Computed values

compound, space group, theory, remark, result
BaLa2Cd, P4mm, r2SCAN, -, calculated VBM–CBM gap 0.00 eV
ZrMnPt, "P4/nmm, No. 129", PBEsol, not the ground state, lowest zone-centre optic mode frequency (negative when imaginary) 73.21 cm⁻¹